r2SCAN molecular dynamics run on clean amorphous InGaZnO4 after addition of HF at 1.7 nm⁻², recoil ejection of F from the surface, kick along the outward normal to the F atom, which has 1 F-Ga bond to the surface and lies 0.36 Å below the highest atom, 1.16 nm² cell at 0 K, one trajectory after a recoil of 6.48 eV (remark: a learned potential made the glass) finished: maximum attractive force on the departing F atom = 3.09 eV/Å, vertical rise Δz of F at maximum force = 0.62 angstrom, outgoing angle θ_out measured from the normal as the F gets clear of the surface = 22 °, in-plane Ek of the F recoil as it escapes the surface = 0.17 eV, slab kinetic energy as the F atom clears the surface = 0.20 eV, maximum substrate atom displacement at the moment of F escape = 0.65 angstrom